Simulation summary

crystal  symmetry  case  method  mean nearest-neighbor separation [angstrom]  film thickness measured between the outermost atomic centers [angstrom]  minimum nearest-neighbour distance [angstrom]
BeGeSb2  #122  (110) surface, film 6.2 angstroms in thickness  r2SCAN  2.461  4.723  2.390